compound, space group, functional, remark, result
Er12Re5C15, P-62m, r2SCAN, 4f levels left out, density of states at the Fermi energy including spin-orbit interaction 0.22 per eV per atom
Sn, I41/amd, r2SCAN, -, ρλ product along the least favorable axis 8.27 ×10⁻¹⁶ Ω m²
AlTi2O5, Cmcm, r²SCAN+U, -, volume 11 A^3/atom
ScHfCu10, Pmmm, r2SCAN, -, modulus of the hafnium nuclear quadrupole coupling e²Qq/h 1546 MHz; highest Hf NQR frequency 331 MHz
TlHgRuCl6, C2, r²SCAN+rVV10, -, formation energy from the elements -0.9 eV atom⁻¹
Ti4Fe2Ga5, P2/m, r2SCAN, -, Ti 3d electron count per atom (filled states) 2.9; mean energy of the filled titanium 3d states measured from the Fermi level -1.87 eV; Fe 3d electron count per atom (filled states) 6.9; mean energy of the filled iron 3d states measured from the Fermi level -2.10 eV; Ga 4s electron count per atom (filled states) 1.1; mean energy of the filled gallium 4s states measured from the Fermi level -6.64 eV
Sc2TiPtN, P4/mmm, r2SCAN, -, EFG Vzz (Sc) -5.31 ×10²¹ V/m²; asymmetry parameter of the electric field gradient at Sc 0.38; modulus of the scandium nuclear quadrupole coupling e²Qq/h 28.3 MHz; highest Sc NQR frequency 5.97 MHz; EFG Vzz (Ti) -12.4 ×10²¹ V/m²; asymmetry parameter of the electric field gradient at Ti 0.00
ScSbTe3, Pnma, r²SCAN+rVV10, -, occupied Te 5s band centre relative to the VBM -10.85 eV; Te 5p electron count per atom (filled states) 4.5; occupied Te 5p band centre relative to the VBM -2.36 eV
La6ScTe8, R-3, r²SCAN+rVV10, -, total magnetic moment per atom 0.0 μB per atom
Ca2ZnSb, Amm2, r²SCAN+rVV10, -, spectral reflectance R(λ) at 450 nm 34 %; spectral reflectance R(λ) at 550 nm 46 %; spectral reflectance R(λ) at 633 nm 45 %; spectral reflectance R(λ) at 650 nm 43 %
GaTi2Te4, C2/m, r²SCAN+rVV10, -, total magnetic moment per atom 0.0 μB per atom
C-type FeP3O9, -, r²SCAN+U shifted to the HSE06 gap, -, "E_onset (direct absorption, α = 1/μm) 4.29 eV; theoretical energy difference ΔE (absorption onset minus band gap) 0.02 eV; E_onset (direct absorption, α = 10/μm) 4.39 eV; linear absorption coefficient (direct transitions, 589 nm) 0.00 per μm; photovoltaic efficiency limit of a 0.5 μm film from direct optical transitions 0.0 %"
CaMnMo2O8, I-4m2, r²SCAN+U, -, ρ 4.09 g/cc
Zr3Ni4Sb4, I-42m, r2SCAN, -, bulk modulus 117 GPa
Rb2PuBr6, Fm-3m, r²SCAN+U, -, occupied Br 4p band centre relative to the VBM -1.29 eV
CaAg4Au8, I4/mmm, r2SCAN, -, spectral reflectance R(λ) at 450 nm 47 %; spectral reflectance R(λ) at 550 nm 72 %; spectral reflectance R(λ) at 633 nm 79 %; spectral reflectance R(λ) at 650 nm 80 %